{"formula": "TaW3S2Se6", "sg": "Pm", "xc": "r2SCAN+D3(BJ)", "cell parameter a [Å]": 5.721, "b-axis lattice constant [Å]": 3.303, "c-axis lattice parameter [Å]": 12.80}
{"formula": "Ge", "sg": "P43212, No. 96", "case": "Ta_Ge defect (site 2 of 2), with 4.17% tantalum", "xc": "r²SCAN", "cell parameter a [Å]": 5.997, "c-axis lattice parameter [Å]": 6.891, "average distance from the dopant site to its 4 nearest neighbors [Å]": 2.597, "ΔV_atom/V_atom [%]": -1.435}
{"formula": "Ta2W2SSe7", "sg": "P3m1", "case": "Sb substituting for Se (site 3 of 7), 1 in 21", "xc": "r2SCAN+D3(BJ)", "cell parameter a [Å]": 3.362, "c-axis lattice parameter [Å]": 25.84, "average distance from the dopant site to its 3 nearest neighbors [Å]": 2.748, "ΔV_atom/V_atom [%]": 0.633}
{"formula": "ScAuSn", "case": "(10-10)-oriented film, slab thickness of about 8 Å, surface indexed in the ordered cell", "xc": "GGA-PBEsol", "cell parameter a [Å]": 4.526, "b-axis lattice constant [Å]": 7.057, "avg. NN distance r_NN [Å]": 2.756, "distance between the outermost atomic planes [Å]": 6.779}
{"formula": "Ga6As5Sb", "sg": "Pmm2", "xc": "r²SCAN", "cell parameter a [Å]": 4.066, "b-axis lattice constant [Å]": 12.21, "c-axis lattice parameter [Å]": 5.730}
{"formula": "BaRh2P2", "sg": "I4/mmm, No. 139", "case": "Ir_Rh defect, sublattice concentration 1/10", "xc": "r²SCAN", "cell parameter a [Å]": 3.940, "c-axis lattice parameter [Å]": 12.78, "average distance from the dopant site to its 4 nearest neighbors [Å]": 2.338, "ΔV_atom/V_atom [%]": 0.052}
{"formula": "SrMg4O5", "sg": "C2/m, No. 12", "xc": "r²SCAN", "cell parameter a [Å]": 10.12, "b-axis lattice constant [Å]": 3.056, "c-axis lattice parameter [Å]": 8.071, "mass density [g cm⁻³]": 3.911, "avg. NN distance r_NN [Å]": 2.104, "conventional unit cell angle β [°]": 115.7}
{"formula": "TaNb7N5", "sg": "Amm2, No. 38", "xc": "r²SCAN", "cell parameter a [Å]": 6.135, "b-axis lattice constant [Å]": 6.109, "c-axis lattice parameter [Å]": 8.786}